Simulation summary

We ran r2SCAN meta-GGA on Al₂O₃ [#167] (corundum phase, strained along the (11-20) normal, zero transverse strain) (remark: past the first instability in r2SCAN) and found that its in-plane normal stress σ_[1-100] at σ_max (+ for tension) is 15.4 GPa, its tension-positive in-plane direct stress at right angles to [1-100] at the highest stress reached is 8.69 GPa, its d_min(Al–O) at peak stress (neighbor pairs of the unstrained lattice) is 1.86 Å and its longest Al-O distance at maximum stress among pairs that are neighbours in the undeformed lattice is 2.20 Å.

When CCCCC* → CCCC* + C* on Ru(10-15) is calculated with rev-vdW-DF2, the C–C distance at the transition state (breaking bond) is 1.96 Å, the rigid-slab imaginary frequency at the first-order saddle point, given as a positive number is 420 cm^-1, the Bader charge on the adsorbate in the transition state (net) is -1.86 e and the ZPE difference between transition state and initial state is -0.05 eV.